{"formula": "C49 titanium disilicide (001)", "sg": "Cmcm", "case": "TiSi2 termination above TiSi2", "xc": "r2SCAN", "surface energy γ [J m-2]": 1.64}
{"formula": "orthorhombic InV2O5 (100)", "sg": "Cmcm", "case": "InV2O5 termination above InV2O5", "xc": "r2SCAN", "surface energy γ [J m-2]": 1.08}
{"formula": "monoclinic BaAu2SbAs (100)", "sg": "P21/m", "case": "Sb termination above BaAuAs", "xc": "r²SCAN+rVV10", "surface energy γ [J m-2]": 0.73}
{"formula": "monoclinic GaAlO3", "sg": "C2/m", "case": "(20-1) surface, ending in half a plane of Al over 2 O", "xc": "r2SCAN", "surface energy γ [J m-2]": 1.16}
{"formula": "hexagonal Sc2RuAl3 (0001)", "sg": "P63/mmc", "case": "half a layer of Al termination above Sc", "xc": "r2SCAN", "surface energy γ [J m-2]": 2.02}
{"formula": "Cu2CdSnTe4", "sg": "I-42m", "case": "(101) surface, ending in half a plane of Cd over Te", "xc": "r²SCAN+rVV10", "surface energy γ [J m-2]": 0.56}
{"formula": "LaGe5", "sg": "Immm", "case": "(011) surface, ending in half a plane of La over Ge", "xc": "r2SCAN", "surface energy γ [J m-2]": 0.85}
{"formula": "monoclinic Mg2Ag2In (010)", "sg": "C2/c", "case": "Mg2Ag2 termination above In", "xc": "r2SCAN", "surface energy γ [J m-2]": 0.69}
{"formula": "monoclinic C2H4LiO5P (021)", "sg": "P21/c", "case": "H termination above half a layer of H, LiO and 2 O", "xc": "r²SCAN+rVV10", "surface energy γ [J m-2]": 0.37}
{"formula": "cubic HoCu4In (110)", "sg": "F-43m", "case": "half a layer of Cu termination above HoCu2In", "xc": "r2SCAN", "surface energy γ [J m-2]": 1.59}
{"formula": "ZnNbO3F", "sg": "C2/m", "case": "(20-1) surface, ending in F over Zn and 2 O", "xc": "r2SCAN", "surface energy γ [J m-2]": 0.69}
{"formula": "Sc3MgIn4", "sg": "I4/mmm", "case": "(101) surface, ending in half a plane of Mg over In", "xc": "r2SCAN", "surface energy γ [J m-2]": 1.05}
{"formula": "monoclinic Sc5TiN6 (10-1)", "sg": "C2/m", "case": "Sc5TiN6 termination above Sc5TiN6", "xc": "r2SCAN", "surface energy γ [J m-2]": 1.38}
{"formula": "hexagonal NiTa3S6 (0001)", "sg": "P6322", "case": "half a layer of Ni termination above 3 S", "xc": "r2SCAN", "surface energy γ [J m-2]": 0.52}
{"formula": "triclinic C22H18CuLu2N2O18 (01-1)", "sg": "P-1", "case": "H (out of CH) termination above 3 H (out of CH4), C, CH (out of CH4), C (out of CH) and H", "xc": "r²SCAN+rVV10", "surface energy γ [J m-2]": 0.15}
{"formula": "ThPS", "sg": "P4/nmm", "case": "(100) surface, ending in half a plane of ThPS over ThPS", "xc": "r2SCAN", "surface energy γ [J m-2]": 1.02}
{"formula": "strontianite (SrCO3)", "sg": "Pnma", "case": "(001) surface, ending in SrO over 2 O", "xc": "r2SCAN", "surface energy γ [J m-2]": 0.70}
{"formula": "tetragonal Ag4Cu3F10 (102)", "sg": "I4/mmm", "case": "CuF2 termination above AgF, AgF, CuF2 and AgF", "xc": "r2SCAN", "surface energy γ [J m-2]": 0.45}
{"formula": "tetragonal Sc5Sb4Te (100)", "sg": "I4/m", "case": "ScSb termination above ScSb and ScTe", "xc": "r²SCAN+rVV10", "surface energy γ [J m-2]": 0.91}
{"formula": "Ti5TaC6", "sg": "C2/m", "case": "(131) surface, ending in Ti5TaC6 over Ti5TaC6", "xc": "r2SCAN", "surface energy γ [J m-2]": 1.71}
{"formula": "monoclinic antimony sulfide (100)", "sg": "C2/m", "case": "S termination above Sb and 2 S", "xc": "r²SCAN+rVV10", "surface energy γ [J m-2]": 0.25}
{"formula": "orthorhombic BaCu(PO4)F (100)", "sg": "P212121", "case": "O termination above O", "xc": "r2SCAN", "surface energy γ [J m-2]": 0.79}
{"formula": "BaSb2", "sg": "P21/m", "case": "(001) surface, ending in Sb over Ba", "xc": "r²SCAN+rVV10", "surface energy γ [J m-2]": 0.75}
{"formula": "awaruite (FeNi3)", "case": "(110) slab, half a layer of Ni termination above FeNi", "xc": "r2SCAN", "surface energy γ [J m-2]": 2.68}
{"formula": "YbGa2Al2", "sg": "I4/mmm", "case": "(103) surface, ending in Al over Ga", "xc": "r2SCAN", "surface energy γ [J m-2]": 0.81}
{"formula": "tetragonal BiIn3Te2 (101)", "sg": "I4/mmm", "case": "half a layer of In termination above Te, In and Bi", "xc": "r²SCAN+rVV10", "surface energy γ [J m-2]": 0.58}
{"formula": "triclinic calcium carbonate (001)", "sg": "P-1", "case": "O termination above CaC", "xc": "r2SCAN", "surface energy γ [J m-2]": 0.51, "experimental value": "CaCO3 (R-3c): surface energy 0.23 J/m² (single crystal, solid-vapour)"}
{"formula": "Ba3Sn2O7", "sg": "I4/mmm", "case": "(001) surface, ending in O over Ba", "xc": "r2SCAN", "surface energy γ [J m-2]": 0.54}
{"formula": "monoclinic BaGa2As2 (100)", "sg": "P21/c", "case": "Ba termination above As", "xc": "r²SCAN+rVV10", "surface energy γ [J m-2]": 0.66}
{"formula": "Bi2Fe2Ga2O9", "sg": "Pbam", "case": "(001) surface, ending in half a plane of Bi2O2 over 2 O", "xc": "r²SCAN+U", "surface energy γ [J m-2]": 0.77}
{"formula": "orthorhombic copper(II) sulfate (110)", "sg": "Pnma", "case": "O termination above 2 O", "xc": "r2SCAN", "surface energy γ [J m-2]": 0.49}
{"formula": "Zr3TiBi2", "sg": "Immm", "case": "(001) surface, ending in Zr over Bi", "xc": "r2SCAN", "surface energy γ [J m-2]": 0.93}